Simulation summary

Formula & System & Theory & Remark & Result \\
\hline
Si(CH$_3$)$_3$-OSi(OH)$_3$ (a model compound for silanized oxides or low-k films) undergoing Si–O cleavage by H$_2$PO$_4$⁻ in aqueous medium & explicit solvation by 3 extra waters, 1 molar etchant, direct channel, not via an adduct & r2SCAN-D4/SMD//B3LYP-D4 & this method missed its lab check & ΔG(separated reactants → reactant complex) at 25 °C -3.2 kJ/mol; Gibbs energy of the transition state relative to the separated reactants (Si-O forms and Si-O breaks, 25 °C) 115.3 kJ/mol; relative free energy of the product complex (PC) at 25 °C, with the sum of the isolated reactants set to zero 2.4 kJ/mol \\
free pair of neutral krypton and cesium atoms & most stable electronic state found within the spin-unrestricted approach & scalar-relativistic PBE0 & unlike r2SCAN's & number of spin-up minus spin-down electrons with the atoms 1.1 Å apart 1 \\